At the DFT-r2SCAN level, ordered In0.4Ga0.6As0.6Sb0.4 in No. 8 shows a lattice parameter along the a axis of 14.16 Å, a lattice parameter b of 4.254 Å and a c-axis lattice parameter of 10.44 Å.